1. thallium strontium lead bromide (Tl2SrPbBr6) (space group R3): GGA-PBEsol (remark: without LO-TO splitting) ω_max(Γ) 144 cm⁻¹
2. magnesium zinc selenide (MgZnSe2) (space group I-42d): r2SCAN meta-GGA directional harmonic mean hole mass ⟨1/m_h*⟩⁻¹ 0.419 m_0, E − E(P-4m2) -4.28 meV per atom
3. CdThF6 (space group Fm-3m): HSE06 hybrid DFT wavenumber of the lowest-lying optical phonon at the Brillouin zone centre (negative if imaginary) 25.93 cm⁻¹
4. Ta2TiMo9 intermetallic (space group Immm): EAM (force field) cell volume per atom 16.1 Å³ per atom
5. Hf2ZrTi6CN2 (space group Cm): r2SCAN meta-GGA mass per unit volume 7.072 g/cc, ⟨d_NN⟩ 2.121 angstrom, lattice parameter along the a axis 7.674 angstrom, b-axis lattice constant 8.552 angstrom, unit-cell parameter c 5.560 angstrom, interaxial angle β in the conventional cell 93.61 °
6. ScPdCu4 intermetallic (space group F-43m): HSE06 hybrid DFT cell volume per atom 13.8 Å³ per atom
7. LaCuPdAu (space group Pmmm): DFT-LDA cell volume per atom 18.7 Å³ per atom
8. Y3O (space group P6322): r2SCAN meta-GGA cell volume per atom 23.4 Å³ per atom
9. Pb5SSe2Te2 (space group R3m): DFT-LDA cell volume per atom 29.0 Å³ per atom
10. calcium tantalum niobium nitride (Ca4TaNbN6) (space group C2): HISS calculated direct band gap 3.280 eV, directional harmonic mean hole mass ⟨1/m_h*⟩⁻¹ 0.572 m_0, modulus of rigidity (Hill average) 60.63 GPa, aggregate Young's modulus Y (VRH) 157.8 GPa, Hill-averaged Poisson ratio 0.301, polycrystalline longitudinal sound velocity 6.718 km s⁻¹
11. Zn2Ge2Bi3As (space group C2), on the lattice of Zn2Sn2Bi3As: GGA-PBEsol (remark: without LO-TO splitting) ω_max(Γ) 198 cm⁻¹
12. HfCu4Al3 intermetallic (space group P4/mmm), on the lattice of HfIr4Al3: MS-B86bl calculated bandgap energy 0.00 eV